Simulation summary

HSE06 predicts that CaZrF6 [Cmcm] has a net spin moment of 0.00 Bohr magnetons per atom.

PBE predicts that V5SnC3 [Pmn21] has a net spin moment of 0.00 Bohr magnetons per atom.

r²SCAN gives Eu2Ga3Ge [P-6m2] a net spin moment of 0.00 Bohr magnetons per atom.

r²SCAN gives tetragonal Pt₅YP [P4/mmm] a net spin moment of 0.00 Bohr magnetons per atom.

r²SCAN gives LaCuAs [P63/mmc] a net spin moment of 0.00 Bohr magnetons per atom.

r²SCAN gives monoclinic HgAgBr₃ [Cc] a net spin moment of 0.00 Bohr magnetons per atom.

PBE gives Co3Zn [Pm-3m] a net spin moment of 1.19 Bohr magnetons per atom.

r²SCAN gives monoclinic LuLaAg₂S₄ [Pc] a net spin moment of 0.00 Bohr magnetons per atom.